Computed values

formula & space group & system & experiment & theory & remark & result \\
\hline
Mg2 Ni1 Rh1 Sb2 & Ibam, no. 72 & (010) face, slab thickness = 12.4 Å & - & HSE06 & - & electronic density of states near the Fermi level (within about 0.2 eV) 0.401 states/eV per atom \\
Al1 As3 B1 Ga1 & Cm, no. 8 & (010) face, slab thickness = 9.4 Å & - & HSE06 & - & nearest-neighbor distance averaged over all atoms 2.195 angstrom; film thickness (nucleus to nucleus) 8.084 angstrom; shortest interatomic distance 2.029 angstrom \\
C3 Si2 W1 & Imm2, no. 44 & (010) face, slab thickness = 9.6 Å & - & HSE06 & - & calculated band gap Eg 0.00 eV \\
Ag2 I6 Te1 & P-31m, no. 162 & two-dimensional crystal, 1L & - & r²SCAN+D3(BJ) & - & ΔEf -0.37 eV/atom \\
Cl2 Mn1 O2 Sn2 & - & two-dimensional crystal & - & HSE06 & - & VBM depth below vacuum 6.36 eV \\
Ba3 O1 S2 & P-3m1, no. 164 & neutral vacancy on the S sublattice, 24 atoms per supercell, pure elements as reference & - & MACE-MPA-0 (machine-learned potential) & - & formation energy E_f 3.95 eV \\
O2 Rb1 & C2/c, no. 15 & (010) face, slab thickness = 9.0 Å & - & TASK & - & electronic density of states near the Fermi level (within about 0.2 eV) 1.850 states/eV per atom \\
ordered Mg0.5Cd0.5TiN2 & Pc, no. 7 & - & - & r2SCAN & - & ΔEf -1.21 eV/atom \\
Ag1 Br3 Mn1 & C2/m, no. 12 & (110) face, slab thickness = 11.5 Å & - & HISS & - & calculated band gap Eg 4.39 eV \\
Bi1 Cs4 Cu2 Sb1 & Amm2, no. 38 & neutral vacancy on the Sb sublattice, calculated in a cell of 32 atoms & - & HSE06 & doubtful: the moment doesn't fit the electron count, so bands are partly filled on this k-mesh & calculated widest gap in the density of states around EF 0.825 eV; calculated occupied-unoccupied gap 0.000 eV; total magnetic moment per cell 0.801 μ_B; max. atomic spin moment ms 0.028 μ_B \\
In1 Nb1 Ti2 & Fm-3m, no. 225 & (110) face, slab thickness = 4.6 Å & - & r²SCAN+rVV10 & - & WF 4.35 eV \\
Ga1 Pt12 Sn3 & P4/mmm, no. 123 & - & - & r2SCAN & - & lattice parameter a 4.001 angstrom; c 15.95 angstrom \\
ordered Y4CSe1.5S0.5 & C2/m, no. 12 & - & - & PET-OMAD-S (machine-learned potential) & - & isotropic aggregate VS 2.785 km s⁻¹; elastic-constant Debye temperature TD 320.4 K \\
ordered HfSe1.5Te0.5 & P3m1, no. 156 & substitutional As impurity at the Te site (site 1 of 2), 1 out of 8 & - & r²SCAN+D3(BJ) & - & lattice parameter a 3.788 angstrom; c 25.42 angstrom; mean dopant-site bond length (CN = 3) 2.646 angstrom; atomic volume change ΔΩ/Ω0 -0.924 % \\
Cd1 Hg1 Mg2 Te6 Zn2 & C2, no. 5 & - & - & AM05 & - & atomic volume 32.7 Å^3/atom \\
Ge2 Ir1 Pt1 & P21/m, no. 11 & - & - & PET-MAD-S 1.6 (machine-learned potential) & - & atomic volume 16.2 Å^3/atom \\
Cs2 F4 V1 & I4/mmm, no. 139 & substitutional S impurity at the F site (next to 1 V), 1 out of 20 & - & HSE06 & not the ground state; doubtful: it includes the strain energy of another functional's geometry & energy of substitution 4.17 eV \\
Ge1 Ni1 Ru3 Si2 Zr2 & Amm2, no. 38 & - & - & r2SCAN & - & electronic density of states near the Fermi level (within about 0.4 eV) 0.568 states/eV per atom; G_Hill 71.73 GPa; Hill-averaged Young's modulus 192.1 GPa; VRH Poisson's ratio 0.339; polycrystalline longitudinal elastic wave velocity vl 5.986 km s⁻¹; isotropic aggregate VS 2.954 km s⁻¹ \\
Cu3 Sn1 & Pm-3m, no. 221 & - & Cu3 Sn1 (phase not stated): formation enthalpy -8 kcal/mol, or -0.087 eV/atom (298 K) & MS-B86bl & doubtful: it includes the strain energy of another functional's geometry & ΔEf 0.00 eV/atom \\
ordered Rb1.5K0.5NaBi & P3m1, no. 156 & substitutional Sn impurity at the Bi site (site 1 of 2), 1 out of 8 & - & r2SCAN & - & energy of substitution 1.59 eV \\
Co2 Pt1 & P-3m1, no. 164 & - & - & SCAN & - & electronic density of states near the Fermi level (within about 0.4 eV) 0.826 states/eV per atom; near-EF spin polarization -64.80 %; max. atomic spin moment ms 1.974 μ_B \\
Br2 Se2 Zr1 & C2/m, no. 12 & substitutional S impurity at the Br site, 1 out of 12 & - & r²SCAN+D3(BJ)-ATM & - & total magnetic moment per cell 1 μ_B; max. atomic spin moment ms 0.204 μ_B \\
ordered Hf0.2Ti0.8C & I4/m, no. 87 & neutral vacancy on the Ti sublattice, 40 atoms per supercell, pure elements as reference & - & HSE06 & doubtful: it includes the strain energy of another functional's geometry & formation energy E_f 10.06 eV \\
Nb1 O5 V1 & P4/nmm, no. 129 & (100) face, slab thickness = 10.2 Å & - & optPBE-vdW & - & EA 5.52 eV \\
Co1 Si1 Ta4 & I422, no. 97 & (100) face, slab thickness = 12.2 Å & - & MACE-MPA-0 (machine-learned potential) & - & E_surf 2.80 J/m2 \\
Hf6CoZn2 & P-62m & Nb substituting for Hf (13-fold site), 16.7% Nb & - & BLYP & - & electronic density of states near the Fermi level (within about 0.4 eV) 1.095 states/eV per atom \\
TaRu2Pt & P4/mmm & neutral Ta-on-Pt antisite, 32-atom cell, from the pure elements & - & PBEsol & - & formation energy E_f 1.57 eV \\
austenite (Fe) & - & Ag on a lattice site, 1 out of 27 & - & WC & - & electronic density of states near the Fermi level (within about 0.4 eV) 1.263 states/eV per atom; near-EF spin polarization -51.40 %; total magnetic moment per cell 67.89 μ_B; max. atomic spin moment ms 2.659 μ_B \\
Br6 Cs2 Mn1 Sr1 & P-3m1, no. 164 & neutral vacancy on the Cs sublattice, 30 atoms per supercell, pure elements as reference & - & HSE06 & doubtful: it includes the strain energy of another functional's geometry & formation energy E_f 4.87 eV \\
Ga2 Ge1 Si1 Sr3 & C2, no. 5 & substitutional Sb impurity at the Ge site, 1 out of 5 & - & HSE06 & - & energy of substitution -0.49 eV \\
Al4 W1 & Cm, no. 8 & substitutional Ge impurity at the Al site (site 2 of 7), 1 out of 24 & - & PBEsol & - & electronic density of states near the Fermi level (within about 0.4 eV) 0.286 states/eV per atom \\
Cu1 Ni3 & Imm2, no. 44 & - & - & r2SCAN & - & net magnetic moment μ 0.46 μB per atom \\